{"formula": "Pb(C3H2O4)2(H2O)²⁻ (aq)", "case": "distorted seesaw, singlet, ligand bound by 3 carboxyl O; ligand, in any protonation state: malonate", "xc": "B3LYP-D4/C-PCM with no outer waters", "minimum Pb–O_carboxyl bond distance [angstrom]": 2.379, "length of the longest lead–carboxyl oxygen bond [angstrom]": 2.444, "bond length R(Pb–OH₂) [angstrom]": 2.690}